First-principles data

[DD-r²SCANH with spin-orbit coupling] TlPaO₃ [Pm-3m]: lowest direct band-to-band transition energy minus band gap in DD-r2SCANH = 0.17 eV
[DD-r²SCANH with spin-orbit coupling] Mg₂Ga₂O₅ [C2/m]: lowest direct band-to-band transition energy minus band gap in DD-r2SCANH = 0.00 eV
[DD-r²SCANH with spin-orbit coupling] LiBiO₂ [P2/c]: lowest direct band-to-band transition energy minus band gap in DD-r2SCANH = 0.07 eV
[DD-r²SCANH] karrooite (MgTi₂O₅) [Cmcm]: lowest direct band-to-band transition energy minus band gap in DD-r2SCANH = 0.05 eV
[DD-r²SCANH with spin-orbit coupling] ThNBr [P4/nmm]: lowest direct band-to-band transition energy minus band gap in DD-r2SCANH = 0.05 eV
[DD-r²SCANH with spin-orbit coupling] Tl2SrSe2 [R-3m]: lowest direct band-to-band transition energy minus band gap in DD-r2SCANH = 0.00 eV
[DD-r²SCANH with spin-orbit coupling] ZnIn₂Se₄ [I-4]: lowest direct band-to-band transition energy minus band gap in DD-r2SCANH = 0.00 eV